monoclinic BaNi(SeO<sub>3</sub>)<sub>2</sub> [C2/c] by r²SCAN+U -> bulk modulus K 47 GPa
Na3Cu2IrO6 [C2/m] by r²SCAN+U -> mean Cu spin magnetic moment including the spin polarization it induces 1 Bohr magnetons, mean Ir spin magnetic moment including the spin polarization it induces 2 Bohr magnetons